harmonic transition-state theory on r²SCAN+rVV10//rev-vdW-DF2 gives the reaction Ru(C2H5)Cp(CO)2* + O* → Ru(CH3CH)Cp(CO)2* + OH* on Ru(0001) (remark: the same calculation in rev-vdW-DF2 missed its lab check on barriers) a log10 of the forward reaction rate per site in s⁻¹ at unit coverages and 200 °C of 0.0, a log10 of the forward reaction rate per site in s⁻¹ at unit coverages and 300 °C of 2.3, a log10 of the forward reaction rate per site in s⁻¹ at unit coverages and 400 °C of 3.9 and a log10 of the reverse rate constant in s⁻¹ at 300 °C, per site at unit coverages of 1.4.
harmonic transition-state theory on RPBE//rev-vdW-DF2 gives the reaction Al(acac)(CH3)* → Al(acac)* + CH3* on Mo(111) (acac: acetylacetonate) a log10 of the rate constant of the forward reaction in s⁻¹ at 200 °C of 5.4, a log10 of the rate constant of the forward reaction in s⁻¹ at 300 °C of 6.7, a log10 of the rate constant of the forward reaction in s⁻¹ at 400 °C of 7.7 and a log10 of the reverse rate constant in s⁻¹ at 300 °C, per site at unit coverages of 8.0.
harmonic transition-state theory on rev-vdW-DF2 gives the dissociation of adsorbed SiH<sub>2</sub>F into adsorbed SiH<sub>2</sub> and F on Rh(211) (remark: this method missed its lab check on barriers; a bond is so stretched that an adsorbate may be little more than its pieces; only an estimate, as no saddle converged) a log10 of the rate constant of the forward reaction in s⁻¹ at 200 °C of 0.3, a log10 of the rate constant of the forward reaction in s⁻¹ at 300 °C of 2.4 and a log10 of the rate constant of the forward reaction in s⁻¹ at 400 °C of 3.9.
harmonic transition-state theory on optB88-vdW//rev-vdW-DF2 gives the reaction CH2* → CH* + H* on Ir(111) precovered with 3.9 C per nm² (1.03 nm² cell) (remark: the same calculation in rev-vdW-DF2 missed its lab check on clean surfaces' barriers; an adsorbed state may be short-lived; the search may have missed a lower arrangement of the layer) a log10 of the rate constant of the forward reaction in s⁻¹ at 200 °C of 12.4, a log10 of the rate constant of the forward reaction in s⁻¹ at 300 °C of 12.5 and a log10 of the rate constant of the forward reaction in s⁻¹ at 400 °C of 12.6.
harmonic transition-state theory on rev-vdW-DF2 predicts that the surface reaction CH<sub>3</sub>N_ads → CH<sub>3</sub>_ads + N_ads on CoSi<sub>2</sub>(110), Co/Si termination (remark: this method missed its lab check on barriers) has a log10 of the rate constant of the forward reaction in s⁻¹ at 200 °C of -11.3, a log10 of the rate constant of the forward reaction in s⁻¹ at 300 °C of -7.0, a log10 of the rate constant of the forward reaction in s⁻¹ at 400 °C of -4.1 and a log10 of the reverse rate constant in s⁻¹ at 300 °C, per site at unit coverages of -2.3.
harmonic transition-state theory on r²SCAN+rVV10//rev-vdW-DF2 gives the reaction HCHO* → CH2* + O* on Si-terminated C49-TiSi2(021) (axes a < c < b) (remark: the same calculation in rev-vdW-DF2 missed its lab check on barriers; the surface itself rearranges) a log10 of the rate constant of the forward reaction in s⁻¹ at 200 °C of 6.7, a log10 of the rate constant of the forward reaction in s⁻¹ at 300 °C of 7.9 and a log10 of the rate constant of the forward reaction in s⁻¹ at 400 °C of 8.7.
harmonic transition-state theory on RPBE//rev-vdW-DF2 predicts that the reaction WCl* + H* → W* + HCl* on W(110) (remark: only an estimate, as no saddle converged) has a log10 of the forward reaction rate per site in s⁻¹ at unit coverages and 200 °C of -14.6, a log10 of the forward reaction rate per site in s⁻¹ at unit coverages and 300 °C of -9.7, a log10 of the forward reaction rate per site in s⁻¹ at unit coverages and 400 °C of -6.3 and a log10 of the reverse rate constant in s⁻¹ at 300 °C, per site at unit coverages of 11.1.